Calculated properties

| compound | symmetry | method | remark | result |
|---|---|---|---|---|
| orthorhombic Ca2GeP2 | Cmc21, No. 36 | PBEsol+D3(BJ) | doubtful: the gap is so narrow that the bands may be crossed or inverted | calculated band gap 0.10 eV |
| Zr4InC2Se | P-6m2 | r2SCAN | - | formation energy -1.14 eV per atom |